Calculated properties

r2SCAN on r2SCAN+rVV10 geometries run on hydrogenated amorphous silicon, with 10% H (modelled as H12Si108), one NO molecule (remark: not checked against measurements; a learned potential made the glass; the search can miss sites where the gas takes an electron or reacts; for the intact gas, which may also react with the glass; may be too low, as a cell with no path isn't counted; in some cells the gas reacts beyond the saddle) finished: barrier to permeation (highest point of the easiest path through the glass, relative to the free gas, median from one cell) = 1.45 eV, barrier to diffusion (highest point of the easiest path through the glass, relative to the lowest site, median from one cell) = 1.34 eV
r2SCAN on r2SCAN+rVV10 geometries run on FSG (SiOF) with 7 at.% F (modeled as Si36F8O68), one Kr atom, bottleneck geometry for a single cell: centre to nearest atom of the empty glass 2.02 Å, ring composition 7 Si and 7 O, shortest guest–glass separation Kr···O 2.79 Å (remark: not checked against measurements; the glass is a bond-switching model) finished: ETS − E_gas for permeation (TS: highest point of the easiest path through the glass, gas: free-gas reference state) = 1.50 eV, migration barrier from the lowest-energy site to the highest saddle point on the most favorable path through the glass = 1.57 eV